DFT results

compound  symmetry  case  method  remark  result
low-density a-InGaZnO4 model with ρ = 5.53 g·cm⁻³  -  O atom (of a hydroxyl; neighbours Ga at 1.87 Å (which has 4 O), In at 2.24 Å (6 O); H at 1.019 Å; 1.02 Å from the defect) at interstitial H (charge -1; as a hydroxyl; nearest metals Ga at 2.2 Å, Zn at 2.4 Å, In at 2.7 Å, Ga at 2.8 Å and Zn at 2.9 Å)  LAK ΔSCF on r2SCAN geometries  a learned potential made the glass; metals trap two of the electrons, and in HSE06 such forms are almost never as stable as charge +1; includes a lasting rearrangement of the glass; without the cell's charged background, about 0.2 eV higher per unit of positive charge  core-level O 1s binding-energy shift (relative to its element's mean in the defect-free film) 1.14 eV
the gas-phase dissociation BFBr2⁻ → BBr2⁻ + F  -  -  ωB97M-V//ωB97X-D3(BJ)  not checked against measurements  dissociation energy at 0 K 5.82 eV
hydroxylated m-HfO2(-111) (2.3 nm⁻² terminal OH, 2.3 nm⁻² bridging OH) with 3.1 nm⁻² adsorbed HF  -  removal of one surface atom as HfF4(g), 1.31 nm² supercell  rev-vdW-DF2//r2SCAN+rVV10  not checked against measurements; an upper bound  removal energy (at the easiest site found, with any ligands taken from the surface) 6.85 eV
(OH + H)/Si(100)-(2×1) (one pair per dimer, all OH on one side of the row)  -  C atom (in C5H9N2, which has no bond to the surface; bonded to 3 H and N; C-N 1.46 Å) of reacted 1,3-dimethylimidazol-2-ylidene (turned into C5H9N2 (with H from the slab, with no bond to the surface)), at a coverage of 0.85/nm²  HSE06 ΔSCF on r2SCAN+rVV10 geometries  not checked against measurements; other products may be lower  core-level C 1s binding-energy shift (relative to C bonded to 3 H and N in gaseous IMe) -0.29 eV
methylated a-SiO2 (SiOCH model) with 2.8 Si-CH3 and 1.4 OH per nm²  -  triisobutylaluminium adsorbed, surface cell area 1.45 nm²  HSE06-D3(BJ)//r2SCAN+rVV10  not checked against measurements; crowded by its periodic images; one patch of a glass that a learned potential made; the slab may have a lower form  molecular adsorption energy (negative if bound) -1.40 eV
TiSi2  No. 70  interstitial Ga diffusion, cell setting with a < b < c  r2SCAN  -  magnetic moment of Ga (in the lowest state) 0.0 μB; relaxation volume (in the lowest state) 21.4 Å³; shortest Ga-Si distance (in the lowest state) 2.46 Å; shortest Ga-Ti distance (in the lowest state) 2.51 Å
formation of MoO(SiH3O)(SiH3)Br2 from MoO2Br2 and Si2H6 via gas-phase addition  -  -  r2SCAN-D4//ωB97X-D3(BJ)  not checked against measurements  reaction enthalpy at 298 K -44.4 kJ/mol
Heusler Ni2ZnGe  -  -  RPBE  not checked against measurements  ballistic conductance per area (across the (001) plane) 1.02 ×10¹⁵ S/m²; ballistic conductance per area (across the (110) plane) 1.00 ×10¹⁵ S/m²; ballistic conductance per area (across the (111) plane) 1.01 ×10¹⁵ S/m²; ballistic conductance per area (mean over all planes) 1.01 ×10¹⁵ S/m²
unsupported (010) nanosheet comprising 6 cationic layers of antipolar Pbca-ZrO2  -  indexing cell 10.1 × 5.3 × 5.1 Å, biaxial strain: -3%, adsorbates: none  r2SCAN on r2SCAN+rVV10 geometries  not checked against measurements  surface energy (mean of both faces, relative to the equally strained crystal) 1.8 J/m2; energy relative to the bulk monoclinic (P21/c) phase without strain 579.6 meV per cation; energy of the equally strained crystal that it was cut from relative to the bulk monoclinic (P21/c) phase without strain 124.7 meV per cation; magnitude of the difference between its faces' vacuum levels 0.00 eV
amorphous Si3N4 with 4.3 NH2 and 4.3 NH per nm²  -  tricarbonyl(cycloheptatriene)molybdenum adsorbed on a full inhibitor layer of acetic acid (bound by AcOH + NH2* → C2H3O2* + NH3; 4.3 per nm²), 1.16 nm² cell  r2SCAN+rVV10  not checked against measurements; one patch of a glass that a learned potential made; the slab has a lower form  molecular adsorption energy (negative if bound) -0.88 eV
oxygen vacancy near the interface between nitrided SiO2 and the polar faces of 4H-SiC  -  in amorphous SiO2, 3.0 Å from interface 1 (nitrided SiO2 on Si-face 4H-SiC(0001)), site bonded to 2 Si  r2SCAN  one site in one model; a lower state of another sort isn't counted; the same calculation in HSE06 missed its lab check  effective correlation energy U (charge +1) -0.60 eV
single Cu adatom on Ru(0001) with 0.25 ML Mg substituted into the top layer  -  -  transition-state theory on r2SCAN+rVV10 with PBEsol's prefactor  not checked against measurements; the slab's magnetism may be an artefact; the added element's arrangement is assumed  rate per path of hopping in the easiest direction (25 °C) 20 s⁻¹; rate per path of hopping in the easiest direction (100 °C) 3500 s⁻¹; rate per path of hopping in the easiest direction (250 °C) 1.3e+06 s⁻¹; rate per path of hopping in the easiest direction (400 °C) 3.3e+07 s⁻¹
SiHF-Si bond cleavage on model Si(100) (edge of a Si10 cage, H caps, etching species: HF, solvent: water)  -  3 additional explicit water molecules, 1 M etchant, associative mechanism  ωB97M-V/C-PCM//B3LYP-D4  this method missed its lab check; in ωB97M-V/SMD it lies below a neighboring minimum, so is no barrier from that side  Gibbs energy of the first transition state relative to the separated reactants (Si-F forms and H transfer, 25 °C) 36.5 kJ/mol; Gibbs energy of the third transition state relative to the separated reactants (H transfer, 25 °C) 66.7 kJ/mol
dissociation of adsorbed SiH2OCH3 into adsorbed CH3O and SiH2 on the Si-terminated TaSi2(10-12) surface  -  -  rev-vdW-DF2  this method missed its lab check; the surface itself rearranges  activation barrier from the adsorbed reactant 0.20 eV
Al–Sc co-doped polar o-phase ZrO2 (Pca2_1) with Al on 3.12% and Sc on 3.12% of cation sites, compensated by vacancies on 1.56% of O sites  -  zero stress, single Zr30AlScO63 SQS, homogeneous polarization switching via Pbcm, O ions crossing the cation planes  LDA  not checked against measurements  switching barrier 116.5 meV per formula unit; energy of the reversed state relative to the start, with the dopants left in place 2.3 meV per formula unit; spontaneous polarization (half the charge switched along c) 67.8 μC/cm²
gas-phase silyl group transfer between MoF5 and SiH4 producing Mo(SiH3)F4 and HF  -  -  transition-state theory with Eckart tunneling on CCSD(T)//ωB97X-D3(BJ)  not checked against measurements; its basis overbinds saddles with such heavy atoms, so the barrier is probably too low  log10 of the rate constant in cm³ molecule⁻¹ s⁻¹ (100 °C, high-pressure limit) -32.7; log10 of the rate constant in cm³ molecule⁻¹ s⁻¹ (200 °C, high-pressure limit) -28.6; log10 of the rate constant in cm³ molecule⁻¹ s⁻¹ (300 °C, high-pressure limit) -25.8; log10 of the rate constant in cm³ molecule⁻¹ s⁻¹ (400 °C, high-pressure limit) -23.9
MoF6 on a distorted clean cubic TaN(100) surface  -  intact molecule, surface coverage 0.65 nm^-2  vdW-DF2  the thin slab distorts; the surface is metastable, as it has a lower form; at best metastable, as a reacted form is lower in r2SCAN+rVV10  shortest bond from adsorbate F to surface Ta 2.10 Å
CH2OH on CH2CHCH2-precovered Mo(110) (2.7 CH2CHCH2/nm²)  -  supercell area of 1.12 nm²  r2SCAN+rVV10//rev-vdW-DF2  the same calculation in rev-vdW-DF2 missed its lab check on clean surfaces  formation energy (against CH4(g), H2O(g) and H2(g)) 0.86 eV; change in adsorption energy from the clean surface (positive if weaker) 0.39 eV